Calculated properties

We ran BEEF-vdW on LiYPdSi [F-43m] (remark: without LO-TO splitting) and found that its top zone-centre optical mode is 393 cm^-1.
We ran PBEsol on RbLiHgTe2 [I-4m2] (remark: without LO-TO splitting) and found that its top zone-centre optical mode is 270 cm^-1.
We ran rVV10 on Ge2STe [R3m] (at 2 GPa) (remark: without LO-TO splitting) and found that its top zone-centre optical mode is 215 cm^-1.
We ran MACE-MPA-0 (machine-learned potential) on Er3InO [Pm-3m] (remark: without LO-TO splitting) and found that its top zone-centre optical mode is 283 cm^-1.
We ran PBEsol on SrRuCoAs2 [I-4m2] (remark: without LO-TO splitting) and found that its top zone-centre optical mode is 304 cm^-1.
We ran PBEsol on Hf2VAu [P4/mmm] (remark: without LO-TO splitting) and found that its top zone-centre optical mode is 234 cm^-1.
We ran r2SCAN on Cs4BeSb2 [R-3m] (remark: without LO-TO splitting) and found that its top zone-centre optical mode is 707 cm^-1.
We ran r2SCAN on NbPt3 [P4/mmm] (remark: without LO-TO splitting) and found that its top zone-centre optical mode is 230 cm^-1.
We ran PBEsol on hexagonal BaBr2 (uniaxial strain ∥ [1-100]: +3%, transverse dimensions constant) (remark: without LO-TO splitting) and found that its top zone-centre optical mode is 133 cm^-1.
We ran PBEsol on Al2CO [R-3m] ((11-20) biaxial strain, ε = +3%) (remark: without LO-TO splitting) and found that its top zone-centre optical mode is 714 cm^-1.
When BaMgNa2V2O8 [P-3] is calculated with r2SCAN (remark: without LO-TO splitting), the top zone-centre optical mode is 912 cm^-1.
When TiPdCu [I4mm] is calculated with PBEsol (remark: without LO-TO splitting), the top zone-centre optical mode is 253 cm^-1.
When La2CdCu [Amm2] is calculated with PET-OMat-S (machine-learned potential) (remark: without LO-TO splitting), the top zone-centre optical mode is 140 cm^-1.
We ran r2SCAN on Rb2Li2CaZnSe4 [C222] (+3.38% shear strain between [010] and [001]) (remark: without LO-TO splitting) and found that its top zone-centre optical mode is 400 cm^-1.
We ran PBEsol on InPt2Si2 [C2/m] (remark: without LO-TO splitting) and found that its top zone-centre optical mode is 416 cm^-1.
When AgCuZnGeTe4 [I-4] is calculated with HSE06 (remark: without LO-TO splitting), the top zone-centre optical mode is 231 cm^-1.